Simulation summary

Crystal & Symmetry & System & Theory & Remark & Result \\
\hline
clean amorphous InGaZnO4 & - & surface O atom (bonded to Ga, and to B of the adsorbate; 0.5 Å above the adsorbate-free surface's top heavy atom) beside reacted BCl3 (split into BCl2 (on O and Zn) and Cl (on Ga)), 0.86 nm⁻² coverage & r2SCAN+rVV10 & one small patch, and a learned potential made the glass; other products may be lower & length of the O–Ga bond 1.83 Å; interatomic distance of the O-B bond (substrate to adsorbate) 1.30 Å \\
CuAu-I ordered InGaAs2 & P-4m2 & O on As's site, In and Ga in alternate (001) planes (the real alloy is mostly random), charge +1, Cs symmetry & RPBE at r2SCAN's lattice & - & O–Ga bond length at the defect (64-site supercell, single k-point) 1.965 Å \\